Computed values

Calculations on rhombohedral GaAlO₃ (R3m, rhombohedral) ((0001) plane strained biaxially by -0.5%) with PET-OMat-S+D3(BJ) (machine-learned potential) yield an energy relative to the unstrained cell of 0.606 meV/atom and a mean in-plane stress, positive in tension of -1.863 GPa. With EAM (force field), we obtain for elemental silver (Ag) ((001) plane strained biaxially by +1.5%) an energy relative to the unstrained cell of 1.955 meV/atom and a mean in-plane stress, positive in tension of 1.153 GPa. Calculations on MgCdSe2 (P3m1) with PBEsol yield an energy of formation of -0.89 eV per atom. With PBEsol, we obtain for orthorhombic Si₂As₂O (Cmc2₁, orthorhombic) a density of 3.733 g/cm³, a mean distance to the nearest neighbour of 1.944 Å, a lattice constant a of 10.40 Å, a lattice constant b of 6.313 Å, a lattice constant c of 6.018 Å and a mean distance from the As site to its 3 nearest neighbours of 2.373 Å.